DFT results

At the HISS level, interstitial hydrogen near the 4H-SiC(1-100)/SiO2 interface (2.0 Å into the 4H-SiC from interface 1, bonded to 1 C + 1 Si at charge +1, bonded to 1 C at charge -1) (remark: one site in one model; shallow levels aren't counted) shows a stable charge state in the p-type limit (EF at the top of the 4H-SiC valence band) of 1 e and a stable charge state for EF at the 4H-SiC conduction band minimum of -1 e.